First-principles data

SrSnO3 in P21/m, neutral Sr vacancy, 30-atom cell; r2SCAN+D3(BJ)-ATM; net magnetic moment of the simulation cell (spin only): 2 Bohr magnetons; maximum local spin moment: 0.572 Bohr magnetons
L12 VPd3, (111) surface, 8.9 Å film; r2SCAN+rVV10; total magnetic moment per atom: 0.45 Bohr magnetons per atom
Co1 Fe1 Pt6 in Fm-3m, #225; PBEsol+SOC; density of electronic states g(E) within roughly 0.4 eV on either side of the Fermi level: 1.234 states/eV per atom; maximum local spin moment: 3.161 Bohr magnetons; highest atom-resolved orbital moment mL in absolute value: 0.086 Bohr magnetons
Pt8 V1 in I4/mmm, #139, Ge replacing Pt (next to 10 Pt and 2 V), 1 in 24; LDA; density of electronic states g(E) within roughly 0.4 eV on either side of the Fermi level: 0.940 states/eV per atom